Simulation summary

When K4BaSi3O9 in Ama2, #40 is calculated with hybrid DFT (HSE06), the calculated energy band gap is 6.04 eV.